First-principles data

Calculations on neutral antisite Ag on the Rh sublattice in Ba8Rh3Ag (R-3m, No. 166) (calculated in a cell of 24 atoms) with DFT-r2SCAN yield a density of states within about 0.4 eV of the Fermi level of 0.632 states/eV per atom.

Calculations on a PuMn2Si2(100) slab (I4/mmm, No. 139) (d_slab = 7.6 Å) with DFT-r2SCAN yield a net magnetic moment of 2.0 μB/atom.

Calculations on a Nb3Ru4Cu(100) slab (I4/mmm, No. 139) (d_slab = 6.6 Å) with DFT-r2SCAN yield a surface energy of 2.6 J/m2.

With DFT-r2SCAN, we obtain for a Pb4SnSeTe4(110) slab (I4mm, No. 107) (d_slab = 9.5 Å) a surface energy of 0.2 J/m2.

With DFT (LDA), we obtain for a Pd2Au2Bi(100) slab (P4/mbm, No. 127) (d_slab = 14.5 Å) (remark: doubtful: it includes the strain energy of another functional's geometry) a surface energy of 1.4 J/m2.

Calculations on a beta-cristobalite-type germanium dioxide(110) slab (I-42d, No. 122) (d_slab = 9.0 Å) with DFT-r2SCAN yield an electron affinity of 5.6 eV.

Calculations on Cd at the Ga position (site 1 of 3) in Ca2Au3InGa4 (P-4m2, No. 115) (with 5% cadmium) with DFT-r2SCAN yield a lattice constant a of 4.274 Å, a lattice constant c of 11.43 Å, a mean distance from the doped site to its 4 nearest neighbours of 2.762 Å and a change in volume per atom of 0.862 %.

With DFT-PBEsol, we obtain for Zr2TiCo3Cu6 (Fmmm, No. 69) a volume of 13 Å³/atom.

With PET-MAD-S 1.6 (machine-learned potential), we obtain for Nb5Al (Cmmm, No. 65) a shear modulus (Hill average) of 46.61 GPa, a Young's modulus (Hill average) of 126.1 GPa, a Poisson's ratio (Hill average) of 0.353, a longitudinal speed of sound in a polycrystal of 5.169 km/s, a transverse speed of sound in a polycrystal of 2.465 km/s and an elastic Debye temperature of 316.5 K.

Calculations on a neutral Bi vacancy in Ge2BiGaTe5 (R3m, No. 160) (36-atom supercell, referenced to the pure elements) with r²SCAN+rVV10 (remark: doubtful) yield a formation energy of 1.4 eV.

With r²SCAN+rVV10, we obtain for a neutral Ga self-interstitial in ScGa3Al2N6 (R3, No. 146) (48-atom supercell, referenced to the pure elements) a formation energy of 7.7 eV.

With DFT (LDA), we obtain for an Al2Si2O7(010) slab (C2/m, No. 12) (d_slab = 8.1 Å) an electron affinity of 3.3 eV.